Task: estimate the r²SCAN result for Y4ScSe5 (I4/m).
Answer: daylight through a 10 nm film 76 %, width of hyperbolic range 0.00 eV and mean interband ε2 from 800 to 2500 nm 4.1

Task: estimate the r2SCAN+rVV10 result for MnNbTe2 (Cmce).
Answer: states at the Fermi level per eV per atom of its element (Mn 3d) 0.16, states at the Fermi level per eV per atom of its element (Nb 4d) 0.56, states at the Fermi level per eV per atom of its element (Te 5s) 0.003 and states at the Fermi level per eV per atom of its element (Te 5p) 0.11

Task: estimate the r2SCAN+U result for Cr2MoF8 (C2/m).
Answer: log moment slope with log volume 0.07 and hydrostatic bulk modulus 72.6 GPa

Task: estimate the r²SCAN result for ScRh4Ge6 (I-42m).
Answer: states at the Fermi level 0.41 per eV per atom

Task: estimate the r2SCAN+rVV10 result for Rb3Y2SbTe6 (C2/m).
Answer: distance to the next valence band 0.16 eV

Task: estimate the r²SCAN result for Zr5Ti4Ir4 (I4/m).
Answer: reflectance (450 nm) 45 %, reflectance (550 nm) 51 %, reflectance (633 nm) 53 % and reflectance (650 nm) 53 %

Task: estimate the r²SCAN result for Pd9Al2Te (P4/mmm).
Answer: colour CIELAB (L*) 83, colour CIELAB (a*) 0.00, colour CIELAB (b*) 1 and colour CIELAB (C*) 1

Q: What does r²SCAN give for ScHfCuGa (F-43m)?
A: The plasma frequency is 3.20 eV, the rms Fermi velocity is 3.72 ×10⁵ m/s, the resistivity times mean free path is 18.9 ×10⁻¹⁶ Ω m² and the spin polarisation of current is -47 %.

Q: What does r2SCAN+U give for CoMnWO6 (P-31c)?
A: The hole mass (in the ab plane) is 3.0 m_e and the hole mass (along c) is 2.2 m_e.

Task: estimate the HSE result for BaMn2AsN2 (P-1).
Answer: calculated least direct gap 0.62 eV

Q: What does r²SCAN give for CaAu8Al4 (I4/mmm)?
A: The absorption of a small sphere in water (400 to 700 nm) is 19 μm²/μm³ and the absorption of a small sphere in water (700 to 1350 nm) is 2.9 μm²/μm³.

Task: estimate the r2SCAN+rVV10 result for C5H7N3OS2 (P-1).
Answer: mean Bader charge (C) 0.52 e, mean Bader charge (H) 0.14 e, mean Bader charge (O) -1.23 e, mean Bader charge (N) -0.97 e and mean Bader charge (S) 0.29 e

Q: What does r²SCAN give for the 121Sb Mössbauer spectrum of Au6ZnSb (P4/mmm)?
A: The isomer shift against InSb (Sb) is -2.87 mm/s, the quadrupole coupling (Sb) is -4.12 mm/s, the field gradient Vzz (Sb) is 9.40 ×10²¹ V/m² and the field gradient's asymmetry (Sb) is 0.00.

Task: estimate the r2SCAN+rVV10 result for La4PTeS2 (P2/m).
Answer: field gradient Vzz (P) 0.38 ×10²¹ V/m², field gradient's asymmetry (P) 0.77, field gradient Vzz (Te) 2.02 ×10²¹ V/m² and field gradient's asymmetry (Te) 0.59

Q: What does r²SCAN give for B2 HoAu?
A: The electrons per atom (filled shells, Ho 5d) is 2.2, the band centre from the Fermi level (filled shells, Ho 5d) is -2.80 eV, the electrons per atom (filled shells, Au 5d) is 9.6 and the band centre from the Fermi level (filled shells, Au 5d) is -5.15 eV.

Q: What does r²SCAN give for ScMo2Fe9 (R-3m)?
A: The plasma frequency is 2.93 eV, the rms Fermi velocity is 2.60 ×10⁵ m/s, the resistivity times mean free path is 16.1 ×10⁻¹⁶ Ω m², the lowest plasma frequency is 2.88 eV, the highest plasma frequency is 2.96 eV and the resistivity times mean free path along best axis is 15.3 ×10⁻¹⁶ Ω m².